Q: What does DFT-PBEsol give for Sn$_4$ZrHf$_3$S$_{16}$ (P2/m, No. 10)?
A: The direction-averaged hole mass m$_h$ (harmonic mean) is 0.336 m₀ and the ZrSnS$_4$–HfSnS$_4$ mixing energy (Imma endmembers as reference) is 0.101 meV/atom.

Q: What does DFT-PBE give for the (100) surface of InGaP2 (Pmn21) (6.0 Å film) (remark: doubtful: it includes the strain energy of another functional's geometry)?
A: The E$_{surf}$ is 0.58 J/m2.

Q: What does r2SCAN+D3(BJ) give for N$_{O}$ (2-fold site) in orthorhombic NbBiO$_4$ (1 out of 32)?
A: The total magnetic moment per cell is 1 μ_B and the maximum local spin moment is 0.646 μ_B.

Task: estimate the DFT (r2SCAN) result for V$_{W}^{0}$ (site 2 of 2) in MoW$_3$Si$_8$ (Cmmm, No. 65) (supercell size: 36 atoms).
Answer: near-Fermi-level density of states (DOS, window half-width ≈ 0.4 eV) 0.106 states/eV per atom

Q: What does PBEsol+D3 give for the (11-20) facet of Ga$_3$PAsSb (P3m1, No. 156) (8.1 Å thick film)?
A: The ionisation energy is 4.81 eV.

Task: estimate the PET-OMat-S (machine-learned potential) result for VAlC$_2$ (P6$_3$mc, No. 186).
Answer: formation energy 0.12 eV per atom

Task: estimate the PET-OMAD-S (machine-learned potential) result for the (010) facet of V$_2$MgO$_6$ (C2/m, No. 12) (6.9 Å thick film).
Answer: E$_{surf}$ 0.51 J/m2

Q: What does DFT-PBEsol give for B$_{Si}$ in WSiC$_2$ (R3m, No. 160) (1 out of 7)?
A: The a is 3.069 Å, the c-axis length is 16.56 Å, the average bond length at the dopant site (4 nearest neighbors) is 1.706 Å and the per-atom volume change ΔV/V$_0$ is -2.418 %.